Simulation summary

Task: estimate the r²SCAN result for Sc8As3NS3 in R-3m.
Answer: density of states at the Fermi energy 0.56 per eV per atom

Task: estimate the r2SCAN+rVV10 result for C14H6CaCuN2O8 in P21/c.
Answer: abs(C_Q) for Cu 24.5 MHz, highest pure quadrupole resonance frequency of copper 13.6 MHz, EFG tensor eigenvalue V_zz for N -5.67 ×10²¹ V/m², EFG asymmetry (N) 0.09, abs(C_Q) for N 2.80 MHz and highest pure quadrupole resonance frequency of nitrogen 2.17 MHz